Computed values

InY3C3 (Pmma, No. 51) by r²SCAN → bulk modulus K 84 GPa
Ru2TaY (P4/mmm, No. 123) by r²SCAN → absorptive part of the interband relative permittivity at 3 eV 18, absorptive part of the interband relative permittivity at 5 eV 12
Pd2ScY2 (P4/mbm, No. 127) by r²SCAN → absorptive part of the interband relative permittivity at 3 eV 7.8, absorptive part of the interband relative permittivity at 5 eV 5.2
Y4PNS2 (P2/m, No. 10) by r²SCAN → optical absorption per unit volume of a small spherical particle in water between 400 and 700 nm 17 μm²/μm³, optical absorption per unit volume of a small spherical particle in water between 700 and 1350 nm 21 μm²/μm³
Zr6Ir5Cu (Immm) by r²SCAN → lightness in the CIE L*a*b* color space 75, color coordinate a* 6, b* (CIELAB color) 13, C* (CIELAB color) 15
Zn(N3)2 (C2) by r²SCAN → stiffness matrix element C46 1.0 GPa
ZnMg2La3 (P4/mmm, No. 123) by r²SCAN → calculated band gap Eg 0.00 eV
SnV3 (Cmcm, No. 63) by r²SCAN → formation energy from the elements -0.11 eV atom⁻¹ [lab value: SnV3 (cubic, Pm-3n): formation enthalpy = -66.9 kJ/mol (298 K)]
AlAuSe2 (Ibam, No. 72) by r²SCAN → r2SCAN gap without SOC 1.65 eV
Al6ThY (P-6m2, No. 187) by r²SCAN → mean Y Bader volume 17.1 Å3, mean Th Bader volume 25.5 Å3, mean Al Bader volume 20.3 Å3
Y3CS2 (C2/m, No. 12) by r²SCAN → stiffness matrix element C11 204 GPa, stiffness matrix element C12 51.1 GPa, stiffness matrix element C13 63.2 GPa, stiffness matrix element C22 205 GPa, stiffness matrix element C23 62.3 GPa, stiffness matrix element C33 182 GPa
Ga5RuZr (P4/mmm, No. 123) by r²SCAN → calculated band gap Eg 0.00 eV
Co2YSiC (Cmcm, No. 63) by r²SCAN → shear modulus 102 GPa, modulus of elasticity 258 GPa, negative ratio of transverse to axial strain 0.26, mass density 6.38 g/cm³, bulk modulus 180 GPa, elastic anisotropy (universal index) 0.32
CaSr2P2 (Ibam, No. 72) by r2SCAN+rVV10 → linear pressure coefficient of Eg -59.6 meV/GPa, calculated dE_g/d ln V 2.44 eV, calculated derivative of the smallest direct gap with respect to ln V 2.44 eV, bulk modulus 40.9 GPa
NiZnCu2Te4 (I-42m, No. 121) by r2SCAN+rVV10 → formation energy from the elements -0.14 eV atom⁻¹
Ni8BAs2 (C2/m, No. 12) by r²SCAN → absorptive part of the interband relative permittivity at 3 eV 11, absorptive part of the interband relative permittivity at 5 eV 7.5